DFT results

## Ni5Si3 (space group P63/mcm), V substituting for Ni (8-fold site), 1 in 20
r2SCAN results
substitution energy E_sub: 0.63 eV

## MgZnHg2SeTe3 (space group Pmm2)
HSEsol results
remark: doubtful: it includes the strain energy of another functional's geometry
excess enthalpy over a mechanical mixture of Pmm2 MgZn3SeTe3 and Pmm2 MgHg3SeTe3: 5.973 meV atom⁻¹

## Zr8CuNiGa2 (space group P422)
MS-B86bl results
computed band gap: 0.00 eV

## CuPbF6 (space group P-1), substitutional gallium impurity at the copper site (GaCu), 1 in every 4 substituted
PBEsol+U results
net magnetic moment of the simulation cell (spin only): 2.074 μB
maximum local spin moment: 0.779 μB